First-principles data

formula, symmetry, case, method, result
MoCu2Al, Cmmm, -, rev-vdW-DF2, density of states within about 0.4 eV of the Fermi level 0.303 states/eV per atom
Ge3InGaTe6, #160, -, r2SCAN+rVV10, density of states within about 0.4 eV of the Fermi level 0.266 states/eV per atom
Ba3La3AlGa2Si3, #5, -, HSE, density of states within about 0.4 eV of the Fermi level 0.446 states/eV per atom
Bi2Sn3P6, #160, -, LDA, density of states within about 0.4 eV of the Fermi level 0.278 states/eV per atom
Ir2ZnAl, I4/mmm, -, r²SCAN, density of states within about 0.4 eV of the Fermi level 0.273 states/eV per atom; highest zone-centre vibration of the computed cell 332.3 cm⁻¹
Hf2Ta3NbC6, #164, -, HSE, density of states within about 0.4 eV of the Fermi level 0.237 states/eV per atom
Mg2RhIn3, #166, -, BEEF-vdW, density of states within about 0.4 eV of the Fermi level 0.422 states/eV per atom
YHfSb, #139, -, WC, density of states within about 0.4 eV of the Fermi level 0.910 states/eV per atom
Zr4Hf4SiGe3, I4mm, -, TM, density of states within about 0.4 eV of the Fermi level 0.691 states/eV per atom
Al2InP3, #182, biaxially strained by -1.2% in the (10-10) plane, r²SCAN, "density of states within about 0.4 eV of the Fermi level 0.266 states/eV per atom; energy relative to the unstrained cell 2.670 meV/atom; mean in-plane stress, positive in tension -2.158 GPa"
Sn5GeSi3C3, Cm, -, PBEsol+D3(BJ), density of states within about 0.4 eV of the Fermi level 0.123 states/eV per atom
Y2Co3Al, #166, -, GGA-PBEsol, density of states within about 0.4 eV of the Fermi level 1.157 states/eV per atom; highest zone-centre vibration of the computed cell 373.4 cm⁻¹
TaNbCo4Al6, #139, biaxially strained by -0.5% in the (100) plane, HSE, "density of states within about 0.4 eV of the Fermi level 0.311 states/eV per atom; energy relative to the unstrained cell 0.733 meV/atom; mean in-plane stress, positive in tension -1.727 GPa"
CaZn2Bi2, #12, -, HSE, density of states within about 0.4 eV of the Fermi level 0.046 states/eV per atom
Hf3ZrTi2Au3Cu3, #35, -, HSE, density of states within about 0.4 eV of the Fermi level 0.424 states/eV per atom; energy of mixing from HfTiAuCu and HfZrAuCu in the P4mm structure 9.243 meV/atom
Hf2Ti3NbN6, P-3m1, -, BEEF-vdW, density of states within about 0.4 eV of the Fermi level 0.436 states/eV per atom